First-principles data

ScCu2NiB [P4/mmm] / DFT (LDA) / computed energy gap 0.0 eV
Hf2PtV3 [R-3m, no. 166], +0.75% uniaxial strain along [0001] / DFT-PBEsol / computed energy gap 0.0 eV